Compound	System	Functional	Remark	Result
B–O bond scission of BO* to B* + O* over the Al/Rh termination of RhAl(110)	-	rev-vdW-DF2	-	length of the breaking B-O bond in the transition state 2.03 Å; rigid-slab imaginary frequency at the first-order saddle point, given as a positive number 329 cm⁻¹; q_ads(TS), net Bader charge -1.23 e; zero-point energy correction to the forward activation energy -0.04 eV
single gas-phase pair of neutral Mn and Cd atoms	lowest electronic state found, head-on collision, by centre-of-mass energy	scalar-relativistic ωB97M-V	not checked against measurements	distance of closest approach r_0 at E = 1000 eV 0.607 Å; distance of closest approach r_0 at E = 3000 eV 0.4288 Å